Calculated properties

Task: estimate the DFT-r2SCAN result for BaPdSnSi<sub>2</sub> (space group I4mm) (applied [001]–[110] shear of +1.5%).
Answer: density of states within about 0.2 eV of the Fermi level 0.347 states/eV per atom, energy relative to the unstrained cell 0.758 meV/atom and shear stress 0.707 GPa

Q: What does DFT-r2SCAN give for Cu<sub>5</sub>ZnSe (space group P4/mmm)?
A: The density of states within about 0.2 eV of the Fermi level is 0.325 states/eV per atom.

Q: What does DFT-HSE06 give for La<sub>4</sub>CuIn (space group P4/mmm) (remark: doubtful: it relaxed to a cell whose proportions differ from the given one's by over 8%)?
A: The density of states within about 0.2 eV of the Fermi level is 0.843 states/eV per atom.

Task: estimate the DFT (LDA) result for Rb<sub>4</sub>NbO<sub>4</sub> (space group C2/m).
Answer: density of states within about 0.2 eV of the Fermi level 0.554 states/eV per atom

Q: What does DFT-r2SCAN give for TaNi<sub>2</sub>Si<sub>2</sub> (space group I4/mmm)?
A: The density of states within about 0.2 eV of the Fermi level is 0.440 states/eV per atom, the shear modulus (Hill average) is 88.53 GPa, the Young's modulus (Hill average) is 234.1 GPa, the elastic constant C11 is 295.5 GPa, the elastic constant C12 is 181.2 GPa and the elastic constant C13 is 170.1 GPa.

Q: What does r2SCAN+SOC give for Nb<sub>6</sub>PtSn (space group Pm-3)?
A: The density of states within about 0.2 eV of the Fermi level is 1.350 states/eV per atom.

Task: estimate the r2SCAN+D3(BJ)-ATM result for Y3Ir2Cu (space group P4/mmm) (remark: doubtful).
Answer: density of states within about 0.2 eV of the Fermi level 0.491 states/eV per atom

Task: estimate the OFR2 result for D019 Ti<sub>3</sub>In (space group P6<sub>3</sub>/mmc).
Answer: density of states within about 0.2 eV of the Fermi level 0.928 states/eV per atom